{"formula": "Mo(N(CH3)2)4 adsorbed on Mo(110) precovered with 4.6 NH per nm²", "case": "lateral cell area: 1.75 nm²", "xc": "rev-vdW-DF2", "shortest molybdenum-molybdenum bond from adsorbate to surface [angstrom]": 2.64, "nearest surface Mo distance from adsorbate N [angstrom]": 2.19, "longest Mo–N bond in the adsorbed species [angstrom]": 2.20, "longest C–N bond in the adsorbed species [angstrom]": 1.48}
{"formula": "Mo((CH3)3CNH)(NH2) adsorbed on Mo/N-terminated β-Mo2N(001)", "xc": "rev-vdW-DF2", "remark": "the program warned about an electronic state", "shortest molybdenum-molybdenum bond from adsorbate to surface [angstrom]": 2.28, "nearest surface Mo distance from adsorbate N [angstrom]": 2.18, "r_max(C–C), adsorbate-internal bonds [angstrom]": 1.54, "longest Mo–N bond in the adsorbed species [angstrom]": 2.11, "carbon–nitrogen bond length in the adsorbate [angstrom]": 1.49}